Simulation summary

crystal, case, theory, remark, energy of the Ge interstitial/interstitialcy relative to the lowest-energy Ge configuration there [eV]
Ge diffusion along the coincidence interface of Ir(111) with O-terminated α-quartz SiO2(0001), "matched at 13:4 surface cells, rotated by 13.9°, SiO2 strained by -0.4% and -0.4%", r²SCAN, "this method missed its lab check; an idealized interface; metastable, as the host can rebuild around the defect", 0.00